1. amorphous HfO$_{2}$ surface bearing 6.7 OH groups per nm², reaction HfCl4 → HfCl3* + Cl* at a full inhibitor layer of butyltrihydroxysilane (bound by Si(nBu)(OH)3 + OH* → SiC4H11O3* + H2O; 4.2 per nm²), less one molecule per cell,, supercell area of 1.19 nm²: HSE06-D3(BJ)//r²SCAN+rVV10 (remark: not checked against measurements; one patch of a glass that a learned potential made; the inhibitors move aside, over an unknown barrier; the reference layer relaxed to a lower form; the top may be a constrained point on the way into the layer) apparent barrier (transition state vs. separated reactants) -1.03 eV, E$_{TS}$(inhibited) − E$_{TS}$(uninhibited), each at its best site 1.34 eV
2. low-cristobalite SiO$_{2}$(101) carrying 4.9 Si-H moieties per nm², reaction Si-H* + Hf(NEtMe)4 → Si-Hf(NEtMe)3* + HNEtMe (Hf(NEtMe)4 = tetrakis(ethylmethylamido)hafnium), supercell area of 1.63 nm²: r²SCAN+rVV10 q$_{B}$(reacting Si, TS) from Bader charge analysis 2.07 e, q$_{B}$(reacting H, TS) from Bader charge analysis 0.29 e, q$_{B}$(reacting Hf, TS) from Bader charge analysis 2.38 e, q$_{B}$(reacting N, TS) from Bader charge analysis -1.22 e
3. clean (100) surface of TiN, bis(N,N'-diisopropylacetamidinato)cobalt adsorbed, supercell area of 1.78 nm²: r²SCAN+rVV10 (remark: not checked against measurements; the adsorbed molecule has a nearly broken bond) energy change on adsorption of the intact molecule (negative if bound) -2.99 eV
4. clean W(110) surface, reaction MoCl5 → MoCl5* (between the inhibitors) at a full inhibitor layer of C6H6 (bound by C6H6 → C6H5* + ½ H2; 2.7 per nm²), lateral cell area 1.48 nm², under 10 Pa of gas: transition-state theory on rev-vdW-DF2//r²SCAN+rVV10 (remark: not checked against measurements; each molecule is taken to wait as the bound ion; from a constrained structure, not a true saddle; the adsorbed precursor is ionized, so this holds only at about one per cell; the inhibitors move aside, over an unknown barrier; the top may be a constrained point on the way into the layer; the top may be too high; with estimated vibrations) log10 of the surface reaction rate constant relative to the adsorbed state, k in s⁻¹, T = 400 °C 2.0